At the r²SCAN on HSE06 geometries level, the fluorine–vacancy complex (FO–VMg) in rock-salt MgO (charge 0, spin 1/2, about C4v symmetry, nucleus: Mg with 6 O at 2.04 to 2.15 Å, 2.15 Å from the atom with the most spin, mean of 4 alike) (remark: HSE06, which gave the structure, may spread the hole too far; the isotropic part lacks core polarization) shows an isotropic part of the ²⁵Mg hyperfine tensor of 2.03 MHz and a ²⁵Mg axial hyperfine parameter b (A∥ = a + 2b) of -0.14 MHz.
At the r²SCAN on HSE06 geometries level, Al on Hf's site next to W on Hf's site in HfZrO4 in Pc (polar orthorhombic phase, Hf and Zr in alternate (001) planes, charge 0, spin 1/2, about C1 symmetry, nucleus: Zr with 7 O at 2.06 to 2.27 Å, 3.39 Å from the atom with the most spin) (remark: hardly checked against measurements for such a metal; the isotropic part lacks core polarization; in a test radical the isotropic part was over 25% off the all-electron value) shows a ⁹¹Zr anisotropic hyperfine coupling constant b (A∥ = a + 2b) of -0.66 MHz.
At the HSE06 level, lead-site silver (AgPb) in galena (PbS) (remark: this method missed its lab check) shows a highest stable charge state of 0.00 e and a lowest thermodynamically stable charge state of -1 e.
At the r2SCAN level, an interstitial carbon atom (C_i) in O2Ru in P4_2/mnm (most stable position, C coordination: 4 O) (remark: run without spin, though r2SCAN would give the crystal moments) shows a ħω_min of the three C normal modes (frozen host) of 108 meV, a second-lowest of the three local vibrational mode energies of C (host atoms fixed) of 112 meV and a vibrational quantum hν of C in a rigid host (stiffest of three modes) of 112 meV.